Task: estimate the r²SCAN result for ZnSnF4 (space group #15).
Answer: electron DOS mass m_de 2.3 m₀, effective DOS N_c (T = 300 K) 8.6e+19 per cm³, energy difference between the first and second conduction bands 1.12 eV, effective mass (holes) 2.3 m₀, valence-band density-of-states effective mass 2.7 m₀ and effective density of states in the valence band at 300 K 1.1e+20 per cm³

Q: What does r2SCAN+U give for Ca2FeSbO6 (space group #87)?
A: The electron DOS mass m_de is 1.7 m₀, the effective DOS N_c (T = 300 K) is 5.4e+19 per cm³, the gap to the next-higher conduction band in the same spin channel is 0.20 eV, the effective mass (holes) is 1.7 m₀, the valence-band density-of-states effective mass is 3.3 m₀ and the effective density of states in the valence band at 300 K is 1.5e+20 per cm³.

Q: What does r2SCAN+U give for RbRaUO4 (space group #107)?
A: The electron DOS mass m_de is 5.0 m₀, the effective DOS N_c (T = 300 K) is 2.8e+20 per cm³, the gap to the next-higher conduction band in the same spin channel is 0.00 eV, the valence-band density-of-states effective mass is 32 m₀, the effective density of states in the valence band at 300 K is 4.5e+21 per cm³ and the energy offset ΔE to the next same-spin valence band is 1.07 eV.

Q: What does r2SCAN+U give for EuCrF6 (space group #225)?
A: The electron DOS mass m_de is 25 m₀, the effective DOS N_c (T = 300 K) is 3e+21 per cm³, the gap to the next-higher conduction band in the same spin channel is 3.58 eV, the energy offset to the CBM of the other spin channel is 3.82 eV, the effective mass (holes) is 16 m₀ and the valence-band density-of-states effective mass is 27 m₀.

Task: estimate the r²SCAN result for K2PrIO6 (space group Fm-3m).
Answer: electron DOS mass m_de 0.96 m₀, effective DOS N_c (T = 300 K) 2.4e+19 per cm³, energy difference between the first and second conduction bands 2.77 eV, effective mass (holes) 2.9 m₀, valence-band density-of-states effective mass 11 m₀ and effective density of states in the valence band at 300 K 9e+20 per cm³

Task: estimate the r²SCAN result for Ba2SrWN4 (space group #31).
Answer: electron DOS mass m_de 1.2 m₀, effective DOS N_c (T = 300 K) 3.2e+19 per cm³, energy difference between the first and second conduction bands 0.23 eV, effective mass (holes) 1.3 m₀, valence-band density-of-states effective mass 1.3 m₀ and effective density of states in the valence band at 300 K 3.9e+19 per cm³

Task: estimate the r²SCAN result for TlFeVSe3 (space group #11).
Answer: electron DOS mass m_de 7.9 m₀, effective DOS N_c (T = 300 K) 5.5e+20 per cm³, gap to the next-higher conduction band in the same spin channel 0.00 eV, effective mass (holes) 3.2 m₀, valence-band density-of-states effective mass 7.4 m₀ and effective density of states in the valence band at 300 K 5.1e+20 per cm³

Q: What does r2SCAN+rVV10 give for Rb2ZnSnSe4 (space group #121)?
A: The electron DOS mass m_de is 0.99 m₀, the effective DOS N_c (T = 300 K) is 2.5e+19 per cm³, the energy difference between the first and second conduction bands is 1.54 eV, the effective mass (holes) is 1.1 m₀, the valence-band density-of-states effective mass is 2.8 m₀ and the effective density of states in the valence band at 300 K is 1.2e+20 per cm³.

Task: estimate the r2SCAN+rVV10 result for PbF4 (space group I4/mmm).
Answer: electron DOS mass m_de 0.65 m₀, effective DOS N_c (T = 300 K) 1.3e+19 per cm³, effective mass (holes) 6.7 m₀, valence-band density-of-states effective mass 13 m₀, effective density of states in the valence band at 300 K 1.2e+21 per cm³ and splitting of the top two valence bands 0.00 eV

Task: estimate the r²SCAN result for Sr2Ag3RuO6 (space group #12).
Answer: electron DOS mass m_de 2.0 m₀, effective DOS N_c (T = 300 K) 6.9e+19 per cm³, gap to the next-higher conduction band in the same spin channel 0.50 eV, effective mass (holes) 2.4 m₀, valence-band density-of-states effective mass 2.5 m₀ and effective density of states in the valence band at 300 K 9.7e+19 per cm³

Q: What does r²SCAN give for Sr3CaNb2O9 (space group #14)?
A: The electron DOS mass m_de is 1.4 m₀, the effective DOS N_c (T = 300 K) is 4.4e+19 per cm³, the energy difference between the first and second conduction bands is 0.00 eV, the effective mass (holes) is 13 m₀, the valence-band density-of-states effective mass is 12 m₀ and the effective density of states in the valence band at 300 K is 1e+21 per cm³.

Task: estimate the r²SCAN result for Li2MgUS4 (space group P2/m).
Answer: electron DOS mass m_de 2.6 m₀, effective DOS N_c (T = 300 K) 1e+20 per cm³, gap to the next-higher conduction band in the same spin channel 0.20 eV, energy offset to the CBM of the other spin channel 0.88 eV, effective mass (holes) 1.7 m₀ and valence-band density-of-states effective mass 3.4 m₀

Q: What does r²SCAN give for CuMgPdO4 (space group #74)?
A: The electron DOS mass m_de is 0.62 m₀, the effective DOS N_c (T = 300 K) is 1.2e+19 per cm³, the gap to the next-higher conduction band in the same spin channel is 0.10 eV, the effective mass (holes) is 5.3 m₀, the valence-band density-of-states effective mass is 7.2 m₀ and the effective density of states in the valence band at 300 K is 4.8e+20 per cm³.

Q: What does r2SCAN+rVV10 give for C18H11BrCl2N2O (space group #2)?
A: The electron DOS mass m_de is 4.2 m₀, the effective DOS N_c (T = 300 K) is 2.2e+20 per cm³, the energy difference between the first and second conduction bands is 0.03 eV, the effective mass (holes) is 15 m₀, the valence-band density-of-states effective mass is 7.1 m₀ and the effective density of states in the valence band at 300 K is 4.8e+20 per cm³.

Q: What does r2SCAN+rVV10 give for C6H18B3Cl6N3Si3 (space group #161)?
A: The electron DOS mass m_de is 1.4 m₀, the effective DOS N_c (T = 300 K) is 4.3e+19 per cm³, the energy difference between the first and second conduction bands is 0.00 eV, the effective mass (holes) is 24 m₀, the valence-band density-of-states effective mass is 16 m₀ and the effective density of states in the valence band at 300 K is 1.6e+21 per cm³.

Task: estimate the r2SCAN+U result for BaW2O6 (space group C2/m).
Answer: electron DOS mass m_de 6.9 m₀, effective DOS N_c (T = 300 K) 4.6e+20 per cm³, gap to the next-higher conduction band in the same spin channel 0.38 eV, energy offset to the CBM of the other spin channel 0.60 eV, effective mass (holes) 4.4 m₀ and valence-band density-of-states effective mass 5.0 m₀